{"formula": "bare β-Ga2O3(010)", "case": "Cl atom (in Cl4Ta; bonded to Ta, and to Ga of the surface; Cl-Ta 2.40 Å, Cl-surface Ga 2.36 Å; one of 2 alike) of reacted TaCl5 (split into Cl4Ta (on Ga and O) and Cl (on Ga)), coverage 0.73 per nm²", "xc": "r2SCAN+rVV10", "remark": "the surface is metastable, as it has a lower form; other products may be lower", "height above the adsorbate-free surface's top heavy atom [Å]": 2.0}
{"formula": "clean monoclinic HfO₂(001) surface", "case": "F atom (bonded to C, and to Hf of the surface; F-C 1.48 Å, F-surface Hf 2.35 Å) of intact adsorbed hexafluorobutadiene, coverage 0.95 per nm²", "xc": "r2SCAN+rVV10", "remark": "the surface is metastable, as it has a lower form; at best metastable, as a reacted form is lower; a bond of the surface opens", "height above the adsorbate-free surface's top heavy atom [Å]": 0.8}
{"formula": "bare h-La₂O₃(0001)", "case": "O atom (bonded to C; O-C 1.15 Å) of intact adsorbed Mo(CO)6, coverage 0.83 per nm²", "xc": "r2SCAN+rVV10", "remark": "a bond of the surface opens", "height above the adsorbate-free surface's top heavy atom [Å]": 5.6}
{"formula": "α-cristobalite SiO2(101) with 4.9 single silanols per nm²", "case": "C atom (in C5O5W; bonded to O and W; C-O 1.14 Å, C-W 2.05 Å; one of 4 alike) of the adsorbed product of the step W(CO)6 → W(CO)5* + CO, coverage 0.61 per nm²", "xc": "r2SCAN+rVV10", "remark": "the product may have lower forms", "height above the adsorbate-free surface's top heavy atom [Å]": 2.4}
{"formula": "clean (010) face of orthorhombic NiSi (Pnma, shortest axis b)", "case": "O atom (bonded to C; O-C 1.14 Å; one of 3 alike) of intact adsorbed dicobalt hexacarbonyl tert-butylacetylene, coverage 0.44 per nm²", "xc": "r2SCAN+rVV10", "remark": "the thin slab distorts; the surface is metastable, as it has a lower form; partly dissociated, with a bond stretched by over 18%; a bond of the surface opens", "height above the adsorbate-free surface's top heavy atom [Å]": 5.0}
{"formula": "adsorbate-free Al(111)", "case": "F atom (bonded to W; F-W 1.84 Å; one of 2 alike) of intact adsorbed WF6, coverage 0.91 per nm²", "xc": "r2SCAN+rVV10", "remark": "partly dissociated, with a bond stretched by over 18%; at best metastable, as a reacted form is lower", "height above the adsorbate-free surface's top heavy atom [Å]": 3.4}
{"formula": "clean AlN(101̄0) slab", "case": "C atom (bonded to O and W; C-O 1.21 Å, C-W 1.95 Å; one of 2 alike) of intact adsorbed W(CO)6, coverage 1.08 per nm²", "xc": "r2SCAN+rVV10", "remark": "at best metastable, as a reacted form is lower; a bond of the surface opens", "height above the adsorbate-free surface's top heavy atom [Å]": 2.5}